ωB97X-D3(BJ) run on gaseous ReI, name: rhenium monoiodide (remark: a ground state's spin is unsure) finished: Re–I distance = 2.650 Å